{"formula": "titanium phosphide (Ti5P3)", "sg": "Pnma, no. 62", "xc": "rev-vdW-DF2", "minimum P-Ti distance [Å]": 2.380, "minimum Ti-Ti distance [Å]": 2.732}